Au4SnSb [No. 12] was studied in r2SCAN, where its mean Bader charge on gold atoms equals -0.39 e, its mean Bader charge on tin atoms equals 0.85 e and its mean Bader charge on antimony atoms equals 0.71 e.
Within r2SCAN, Ca3Ga3Si2 [No. 63] is found to have a mean Bader charge on calcium atoms of 1.37 e, a mean Bader charge on gallium atoms of -0.65 e and a mean Bader charge on silicon atoms of -1.09 e.
Within r2SCAN, YCrOSe2 [C2/m] is found to have a mean Bader charge on yttrium atoms of 2.12 e, a mean Bader charge on chromium atoms of 1.35 e, a mean Bader charge on oxygen atoms of -1.39 e and a mean Bader charge on selenium atoms of -1.04 e.
Within r2SCAN, Y2MgAl2 [No. 65] is found to have a mean Bader charge on yttrium atoms of 1.31 e, a mean Bader charge on magnesium atoms of 0.03 e and a mean Bader charge on aluminum atoms of -1.33 e.
SbI2Br3Cl6 [No. 12] was studied in r²SCAN+rVV10, where its mean Bader charge on antimony atoms equals 2.36 e, its mean Bader charge on iodine atoms equals 0.52 e, its mean Bader charge on bromine atoms equals -0.07 e and its mean Bader charge on chlorine atoms equals -0.53 e.
Within r2SCAN, UPdSn [No. 194] is found to have a mean Bader charge on uranium atoms of 1.04 e, a mean Bader charge on palladium atoms of -0.86 e and a mean Bader charge on tin atoms of -0.18 e.
BiCu3O4 [No. 223] was studied in r²SCAN+U, where its mean Bader charge on bismuth atoms equals 1.95 e, its mean Bader charge on copper atoms equals 0.91 e and its mean Bader charge on oxygen atoms equals -1.17 e.
Ti2NbNi [P4/mmm] was studied in r2SCAN, where its mean Bader charge on titanium atoms equals 1.05 e, its mean Bader charge on niobium atoms equals -0.70 e and its mean Bader charge on nickel atoms equals -1.39 e.
Within r²SCAN+rVV10, C13H18F3NO4 [No. 4] is found to have a mean Bader charge on carbon atoms of 0.50 e, a mean Bader charge on hydrogen atoms of 0.08 e, a mean Bader charge on oxygen atoms of -1.16 e, a mean Bader charge on nitrogen atoms of -1.23 e and a mean Bader charge on fluorine atoms of -0.68 e.
CsGaSb2 [C2/c] was studied in r²SCAN+rVV10, where its mean Bader charge on cesium atoms equals 0.73 e, its mean Bader charge on gallium atoms equals 0.21 e and its mean Bader charge on antimony atoms equals -0.47 e.
Sr3Pd2 [No. 148] was studied in r2SCAN, where its mean Bader charge on strontium atoms equals 1.18 e and its mean Bader charge on palladium atoms equals -1.74 e.
Mg5Pd4In [No. 123] was studied in r2SCAN, where its mean Bader charge on magnesium atoms equals 1.56 e, its mean Bader charge on palladium atoms equals -1.71 e and its mean Bader charge on indium atoms equals -1.00 e.
Within r2SCAN, CoNi2Sn4 [No. 12] is found to have a mean Bader charge on cobalt atoms of -0.41 e, a mean Bader charge on nickel atoms of -0.40 e and a mean Bader charge on tin atoms of 0.30 e.
Ag2Cr3TaS8 [No. 10] was studied in r2SCAN, where its mean Bader charge on silver atoms equals 0.55 e, its mean Bader charge on chromium atoms equals 1.39 e, its mean Bader charge on tantalum atoms equals 2.24 e and its mean Bader charge on sulfur atoms equals -0.94 e.
Within r2SCAN, Rh2FeAl [P4/mmm] is found to have a mean Bader charge on rhodium atoms of -1.37 e, a mean Bader charge on iron atoms of 0.71 e and a mean Bader charge on aluminum atoms of 2.02 e.
Within r2SCAN, YMn6Si6 [No. 191] is found to have a mean Bader charge on yttrium atoms of 1.61 e, a mean Bader charge on manganese atoms of 0.16 e and a mean Bader charge on silicon atoms of -0.43 e.
Within r2SCAN, LaAuZn2Al [No. 44] is found to have a mean Bader charge on lanthanum atoms of 1.59 e, a mean Bader charge on gold atoms of -1.86 e, a mean Bader charge on zinc atoms of -0.41 e and a mean Bader charge on aluminum atoms of 1.10 e.
Sc2Co3Si5 [C2/c] was studied in r2SCAN, where its mean Bader charge on scandium atoms equals 1.59 e, its mean Bader charge on cobalt atoms equals -0.96 e and its mean Bader charge on silicon atoms equals -0.06 e.
Ti3Fe3N [No. 227] was studied in r2SCAN, where its mean Bader charge on titanium atoms equals 1.38 e, its mean Bader charge on iron atoms equals -0.75 e and its mean Bader charge on nitrogen atoms equals -1.89 e.
Within r2SCAN, ZrFeNiAl [No. 216] is found to have a mean Bader charge on zirconium atoms of 1.41 e, a mean Bader charge on iron atoms of -1.14 e, a mean Bader charge on nickel atoms of -1.35 e and a mean Bader charge on aluminum atoms of 1.08 e.
CuNiSbSe3 [No. 19] was studied in r2SCAN, where its mean Bader charge on copper atoms equals 0.43 e, its mean Bader charge on nickel atoms equals 0.38 e, its mean Bader charge on antimony atoms equals 0.88 e and its mean Bader charge on selenium atoms equals -0.56 e.
CaNiCu [No. 74] was studied in r2SCAN, where its mean Bader charge on calcium atoms equals 1.26 e, its mean Bader charge on nickel atoms equals -0.70 e and its mean Bader charge on copper atoms equals -0.56 e.
UO2(H2AsO4)2·H2O [C2/c] was studied in r²SCAN+rVV10, where its mean Bader charge on uranium atoms equals 3.12 e, its mean Bader charge on hydrogen atoms equals 0.65 e, its mean Bader charge on arsenic atoms equals 2.86 e and its mean Bader charge on oxygen atoms equals -1.16 e.
SiCl4 [P21/c] was studied in r²SCAN+rVV10, where its mean Bader charge on silicon atoms equals 3.01 e and its mean Bader charge on chlorine atoms equals -0.75 e.